r2SCAN+rVV10 predicts that NaLiHg2Cl6 in R-3 has a field gradient's asymmetry (Cl) of 0.16, a quadrupole coupling size (Cl) of 32.0 MHz and a highest NQR line (Cl) of 16.1 MHz.

DFT (r2SCAN) gives Na2CuScF7 in Pnma an energy of formation of -3.15 eV per atom.

DFT (r2SCAN) gives Hf3ZrRh2 in P4/mmm a mean Bader charge (Hf) of 0.97 e, a mean Bader charge (Zr) of 0.44 e and a mean Bader charge (Rh) of -1.67 e.

DFT (r2SCAN) gives HfTi2Fe3 in P4/mmm an electrons per atom (filled shells, Hf 5d) of 3.2, a band centre from the Fermi level (filled shells, Hf 5d) of -2.76 eV, an electrons per atom (filled shells, Ti 3d) of 2.9, a band centre from the Fermi level (filled shells, Ti 3d) of -2.21 eV, an electrons per atom (filled shells, Fe 3d) of 7.0 and a band centre from the Fermi level (filled shells, Fe 3d) of -1.88 eV.

DFT (r2SCAN) predicts that type-II clathrate Na3Si17 has a mean Bader charge (Na) of 0.84 e and a mean Bader charge (Si) of -0.15 e.

DFT (r2SCAN) gives Ca3Pt2Sb3 in Cmcm a nearest neighbours (Pt–Sb) of 2.65 Å, a nearest neighbours (Ca–Pt) of 3.13 Å and a nearest neighbours (Ca–Sb) of 3.20 Å.

DFT (r2SCAN) gives ZnMnN in R3m a states at the Fermi level of 0.37 per eV per atom.

DFT (r2SCAN) gives MgAgZnAl2 in I4mm a states at the Fermi level per eV per atom of its element (Ag 4d) of 0.063, a states at the Fermi level per eV per atom of its element (Zn 3d) of 0.015 and a states at the Fermi level per eV per atom of its element (Al 3p) of 0.54.